Simulation summary

Crystal & Symmetry & System & Method & Remark & Result & experiment \\
\hline
Cu$_{4}$Al$_{3}$ & R-3, #148 & point defect H$_{\mathrm{i}}$[0], cell size N$_{atoms}$ = 28 & PBEsol & - & DOS near E$_{F}$ (about ±0.4 eV) 0.223 states/eV per atom & - \\
Ba2Cu2O3 & C2/m & (100) surface, 12.9 Å film & rVV10 & - & IP 3.5 eV & - \\
Y3CuAl5 & - & (10-10) film, about 12 Å thick (on the ordered crystal's own axes) & HSE06 & - & calculated band-gap energy 0.0 eV & - \\
Ba2HgAsSb & P21/m & - & HSE06 & - & calculated smallest direct gap 0.749 eV; orientationally averaged effective hole mass (harmonic average) 0.152 m₀ & - \\
Sr$_{2}$Pt$_{6}$BSb & R-3m, #166 & point defect Ga$_{\mathrm{B}}$, 1/4 substitution & HSE06 & doubtful & substitutional energy 1.4 eV & - \\
Rb$_{2}$CuBr$_{3}$ & Pnma, #62 & point defect Cu$_{\mathrm{i}}$[0], cell size N$_{atoms}$ = 48 & LDA & doubtful: the moment doesn't fit the electron count, so bands are partly filled on this k-mesh & total spin moment m$_{s}$ of the cell 0.554 Bohr magnetons; largest single-site spin moment (m$_{max}$) 0.272 Bohr magnetons & - \\
LaRuCo2 & R3m & - & PBEsol & - & isotropic aggregate V$_{P}$ 4.588 km s⁻¹; v$_{t}$ (polycrystal) 2.344 km s⁻¹; Debye temperature from elastic constants 297.1 K & - \\
L21 DyAg2In & - & (110) facet, 4.9-Å-thick slab & r2SCAN & doubtful & DOS near E$_{F}$ (about ±0.2 eV) 0.922 states/eV per atom & - \\
Ti6CBi2 & I4/mmm & (101) surface, 14.5 Å film & SOGGA & doubtful: it includes the strain energy of another functional's geometry & surface formation energy 1.4 J/m² & - \\
Li$_{4}$BaAs$_{2}$ & R-3m, #166 & (10-11) facet, thickness t = 11.4 Å & PBEsol & - & calculated band-gap energy 1.0 eV & - \\
CoAgCu & C2/m, #12 & (110) facet, thickness t = 10.1 Å & vdW-DF2 & - & DOS near E$_{F}$ (about ±0.2 eV) 0.831 states/eV per atom; spin polarisation near the Fermi level -61.02 %; largest single-site spin moment (m$_{max}$) 1.788 Bohr magnetons & - \\
Mg$_{2}$WPd$_{9}$ & P4/mmm, #123 & point defect Al$_{\mathrm{Mg}}$, 1/8 substitution & r2SCAN & - & DOS near E$_{F}$ (about ±0.4 eV) 0.582 states/eV per atom & - \\
ZrS3 & P21/m & Al substituting for S (site 2 of 3), 1 in 36 & rVV10 & doubtful & total spin moment m$_{s}$ of the cell 0.439 Bohr magnetons; largest single-site spin moment (m$_{max}$) 0.052 Bohr magnetons & - \\
Cr & Pm-3n & Na substituting for Cr (12-fold site), 1 in 32 & PBEsol & - & DOS near E$_{F}$ (about ±0.4 eV) 0.922 states/eV per atom & - \\
ordered In$_{0.6}$Ga$_{0.4}$As & C2, #5 & - & mBEEF & doubtful: the gap is so narrow that the bands may be inverted & average electron effective mass 0.02 m₀ & In0.6Ga0.4As (alloy, F-43m): electron mass = 0.038 m_e (300 K, n-type, n = 1e18 to 1e19 cm-3, infrared reflectivity) \\
TiNi2Al & Fm-3m & - & WC & - & DOS near E$_{F}$ (about ±0.2 eV) 0.858 states/eV per atom; Fermi velocity averaged over the Fermi surface 3.083 10⁵ m/s & - \\
Sc$_{2}$Rh$_{4}$ZnGa & P4/mmm, #123 & - & r2SCAN & - & lattice parameter along the a axis 4.374 Å; unit-cell parameter c 6.182 Å & - \\
Ti$_{2}$MoCu & P4/mmm, #123 & - & PBEsol & - & frequency of the lowest Γ-point optical mode (negative values denote imaginary frequencies) 135.9 cm^-1 & - \\
IrNi$_{5}$Zn$_{6}$ & Cmmm, #65 & (010) facet, thickness t = 18.3 Å & r2SCAN & - & DOS near E$_{F}$ (about ±0.2 eV) 0.406 states/eV per atom & - \\
Y$_{3}$Sc$_{2}$Al$_{2}$N$_{7}$ & C2/m, #12 & point defect O$_{\mathrm{N}}$ (next to 3 Al and 3 Y), 1/21 substitution & r2SCAN & - & calculated widest DOS gap near the Fermi level E$_{F}$ 0.556 eV; calculated highest occupied to lowest unoccupied eigenvalue gap 0.000 eV & - \\
TiFe$_{2}$Ga & Fm-3m, #225 & (110) facet, thickness t = 8.1 Å & PBEsol+SOC & - & E$_{vac}$ − E$_{F}$ 4.5 eV & - \\
Pd$_{7}$ZnAs$_{2}$Te$_{2}$ & I4/mmm, #139 & point defect Te$_{\mathrm{As}}$[0], 24-atom host supercell, chemical potentials taken from the elemental phases & HSE06 & doubtful: it includes the strain energy of another functional's geometry & defect formation enthalpy ΔH$_{f}$ -0.1 eV & - \\
SrAgO$_{2}$ & P4/mmm, #123 & point defect S$_{\mathrm{O}}$, 1/16 substitution & HSE06 & - & DOS near E$_{F}$ (about ±0.4 eV) 0.123 states/eV per atom & - \\
Al5PSb4 & I-4 & neutral Sb-on-P antisite, 40-atom cell & r2SCAN & - & calculated widest DOS gap near the Fermi level E$_{F}$ 1.410 eV; calculated highest occupied to lowest unoccupied eigenvalue gap 1.410 eV & - \\